Calculated properties

Formula  Symmetry  System  Functional  Surface energy [J/m²]
BaSeS3  P21/m  (100) surface, 10.9 Å film  PET-OMat-S (machine-learned potential)  0.2